First-principles data

monoclinic Hg$_5$MgS$_3$Se$_3$ [Pm], lattice parameters set to MgCd$_5$S$_3$Se$_3$ values | PBEsol | mean nearest-neighbor separation 2.526 Å | Hg-site bond length averaged over the 4 nearest neighbours 2.581 Å
cubic Ga$_4$ZnCdO$_8$ [F-43m], +3% [001] uniaxial strain, lateral dimensions fixed | PBEsol | mean nearest-neighbor separation 2.017 Å | distance from gallium to the closest atom in its first coordination shell 1.993 Å | longest Ga–X distance (X = first-shell neighbor) 2.077 Å
orthorhombic Al$_2$Ga$_3$As$_2$Sb$_3$ [Imm2], under +1.8% shear between [001] and [010] | PBEsol | mean nearest-neighbor separation 2.525 Å | distance from arsenic to the closest atom in its first coordination shell 2.456 Å | longest As–X distance (X = first-shell neighbor) 2.516 Å
ZrAg [P4/nmm], on the lattice of TiAg | r2SCAN | mean nearest-neighbor separation 2.816 Å | Zr-site bond length averaged over the 12 nearest neighbours 2.940 Å
tetragonal ordered Cd$_{0.5}$Zn$_{0.5}$O [P4mm], lattice parameters set to SnZnO$_2$ values | r2SCAN+rVV10 | mean nearest-neighbor separation 2.005 Å
rhombohedral Ga$_2$NAs [R3m], +1.5% [1-100] uniaxial strain, lateral dimensions fixed | PBE | mean nearest-neighbor separation 2.121 Å | distance from gallium to the closest atom in its first coordination shell 1.969 Å | longest Ga–X distance (X = first-shell neighbor) 2.208 Å
orthorhombic MoW$_2$C$_2$Si [Amm2], under +4.5% shear between [001] and [010] | PBE | mean nearest-neighbor separation 2.256 Å | distance from tungsten to the closest atom in its first coordination shell 2.188 Å | longest W–X distance (X = first-shell neighbor) 2.219 Å
monoclinic Ga$_4$ISe$_2$S [Cm] | PBE | mean nearest-neighbor separation 2.572 Å | length of lattice vector a 11.41 Å | b 6.393 Å
trigonal Tl$_9$Sb$_2$AsS$_9$ [P3m1], under biaxial strain of +3% in the (11-20) plane, other dimensions fixed | PBE | mean nearest-neighbor separation 2.679 Å | distance from arsenic to the closest atom in its first coordination shell 2.288 Å | longest As–X distance (X = first-shell neighbor) 2.293 Å
Fe3Ga [Pm-3m], on the lattice of Fe3Si | PBEsol | mean nearest-neighbor separation 2.502 Å | Ga-site bond length averaged over the 12 nearest neighbours 2.502 Å
B2 ruthenium aluminide, +2% [111] uniaxial strain, lateral dimensions fixed | PBE | mean nearest-neighbor separation 2.606 Å | distance from ruthenium to the closest atom in its first coordination shell 2.606 Å | longest Ru–X distance (X = first-shell neighbor) 2.653 Å
orthorhombic CuNa$_3$O$_2$ [Ibam], under biaxial strain of -2.4% in the (001) plane, other dimensions fixed | PBEsol | mean nearest-neighbor separation 2.078 Å | distance from copper to the closest atom in its first coordination shell 1.855 Å | longest Cu–X distance (X = first-shell neighbor) 1.855 Å
PtS2, sheet, +4.8% biaxial strain in its plane | PBE | mean nearest-neighbor separation 2.441 Å | z$_{max}$ − z$_{min}$ of the atomic positions 2.271 Å | distance from platinum to the closest atom in its first coordination shell 2.441 Å | longest Pt–X distance (X = first-shell neighbor) 2.441 Å
tsumoite (bismuth monotelluride), lattice parameters set to SbTe values | rVV10 | mean nearest-neighbor separation 3.114 Å | average first-shell bond length around the Bi site 3.153 Å
rhombohedral TaScC$_2$ [R-3m], under biaxial strain of +1.6% in the (0001) plane, other dimensions fixed | PBEsol | mean nearest-neighbor separation 2.254 Å | distance from tantalum to the closest atom in its first coordination shell 2.230 Å | longest Ta–X distance (X = first-shell neighbor) 2.230 Å
Sn3GeO8 [Cm], on the lattice of Ti3GeO8 | PBE | mean nearest-neighbor separation 1.891 Å | average first-shell bond length around the Sn site 1.995 Å
trigonal VNbTaN$_3$ [P3m1], under biaxial strain of +3.6% in the (0001) plane, other dimensions fixed | PBE | mean nearest-neighbor separation 2.218 Å | distance from tantalum to the closest atom in its first coordination shell 2.245 Å | longest Ta–X distance (X = first-shell neighbor) 2.259 Å
tetragonal Zr$_{11}$MgSi$_8$ [P4/m], lattice parameters set to MgTi$_{11}$Si$_8$ values | PBE | mean nearest-neighbor separation 2.485 Å | average first-shell bond length around the Zr site 2.681 Å
zinc dichloride, 2D sheet | PBE | mean nearest-neighbor separation 2.489 Å | z$_{max}$ − z$_{min}$ of the atomic positions 2.741 Å | length of lattice vector a 3.600 Å | Zn-site bond length averaged over the 6 nearest neighbours 2.489 Å
hexagonal Al$_2$SbI [P-6m2], lattice parameters set to Ga$_2$SbI values | rev-vdW-DF2 | mean nearest-neighbor separation 2.835 Å | average first-shell bond length around the Al site 2.812 Å
Hf$_3$S$_4$Se$_2$, 2D sheet, under an in-plane biaxial strain of -0.75% | r2SCAN | mean nearest-neighbor separation 2.559 Å | z$_{max}$ − z$_{min}$ of the atomic positions 3.049 Å | distance from sulfur to the closest atom in its first coordination shell 2.528 Å | longest S–X distance (X = first-shell neighbor) 2.546 Å
monoclinic Hg$_3$S$_2$Se [Cm], lattice parameters set to Cd$_3$S$_2$Se values | r2SCAN | mean nearest-neighbor separation 2.565 Å | Hg-site bond length averaged over the 4 nearest neighbours 2.586 Å
trigonal Sc$_2$Ge$_2$Te$_5$ [P-3m1], under biaxial strain of -3% in the (0001) plane, other dimensions fixed | rVV10 | mean nearest-neighbor separation 2.915 Å | distance from germanium to the closest atom in its first coordination shell 2.966 Å | longest Ge–X distance (X = first-shell neighbor) 2.990 Å
chalcopyrite magnesium silicon nitride, -2.25% [110] uniaxial strain, lateral dimensions fixed | PBE | mean nearest-neighbor separation 1.833 Å | distance from nitrogen to the closest atom in its first coordination shell 1.751 Å | longest N–X distance (X = first-shell neighbor) 1.755 Å
wurtzite magnesium telluride, under biaxial strain of +2.4% in the (11-20) plane, other dimensions fixed | PBE | mean nearest-neighbor separation 2.855 Å | distance from tellurium to the closest atom in its first coordination shell 2.855 Å | longest Te–X distance (X = first-shell neighbor) 2.875 Å
monoclinic germanium(IV) bromide [P2$_1$/c], under biaxial strain of +4.5% in the (001) plane, other dimensions fixed | r2SCAN+D3(BJ) | mean nearest-neighbor separation 2.283 Å | distance from germanium to the closest atom in its first coordination shell 2.281 Å | longest Ge–X distance (X = first-shell neighbor) 2.285 Å
triclinic V$_2$SrP$_4$O$_{14}$ [P-1], +1.5% [010] uniaxial strain, lateral dimensions fixed | PBEsol | mean nearest-neighbor separation 1.619 Å | distance from vanadium to the closest atom in its first coordination shell 1.935 Å | longest V–X distance (X = first-shell neighbor) 2.093 Å
tetragonal yttrium niobate [I-4m2], lattice parameters set to TiNbO$_4$ values | PBEsol | mean nearest-neighbor separation 1.929 Å | Y-site bond length averaged over the 6 nearest neighbours 2.099 Å
orthorhombic PdSr [Cmcm], lattice parameters set to SrPb values | r2SCAN | mean nearest-neighbor separation 3.002 Å | Pd-site bond length averaged over the 9 nearest neighbours 3.374 Å
FeNiB2 [Pmn21], +2.4% biaxial strain in the (001) plane, other dimensions held | PBE | mean nearest-neighbor separation 1.985 Å | distance from iron to the closest atom in its first coordination shell 2.054 Å | longest Fe–X distance (X = first-shell neighbor) 2.148 Å
orthorhombic NiCoFePt [Pmm2], lattice parameters set to MnFeCoNi values | PBEsol | mean nearest-neighbor separation 2.366 Å | Pt-site bond length averaged over the 12 nearest neighbours 2.469 Å
orthorhombic SnIn$_3$ [Cmmm], under biaxial strain of +1.5% in the (010) plane, other dimensions fixed | PBE | mean nearest-neighbor separation 3.381 Å | distance from indium to the closest atom in its first coordination shell 3.381 Å | longest In–X distance (X = first-shell neighbor) 3.661 Å